The Cuᵢ–Ba_Hf center in monoclinic hafnium(IV) oxide in P2₁/c, no. 14 (charge +1, spin 1, about C1 symmetry, nucleus: Ba with 8 O at 2.38 to 3.25 Å, part of the defect, 3.16 Å from the atom with the most spin) was studied in DD-PBE0 on HSE06 geometries (remark: the isotropic part lacks core polarization), where its isotropic ¹³⁷Ba hyperfine coupling a equals 44.1 MHz and its axial ¹³⁷Ba hyperfine coupling b (A∥ = a + 2b) equals 14.7 MHz.